Computed values

HfZrV$_{2}$Se$_{8}$ (P2/m); r²SCAN+D3(BJ) (remark: doubtful: the cells may be in different spin or electronic states, so their differences needn't come from the stated change); magnetic moment 0.18 Bohr magnetons per atom